Simulation summary

| Compound | Space group | System | Functional | RPBE E_ads(NH3, molecular) [eV] |
|---|---|---|---|---|
| CaCuSn3 | Cmmm | (131) surface | RPBE | -0.65 |
| Ca7Ge3O2(010) surface | Cmmm | - | RPBE | -0.59 |
| intermetallic CoNi2(110) surface | Immm | - | RPBE | -0.43 |
| titanium niobium carbide (TiNb4C4) | C2/m | (101) slab | RPBE | -0.63 |
| titanium niobium boride (TiNbB2) | Amm2 | (001) slab | RPBE | -0.71 |
| Sc4AsTe3 | Cmmm | (201) surface | RPBE | -0.67 |
| chromium niobium sulfide (CrNb3S6) | P6_322 | (0001) slab | RPBE | -1.09 |
| Ga2MgSiAs4(102) surface | I-42m | - | RPBE | -0.91 |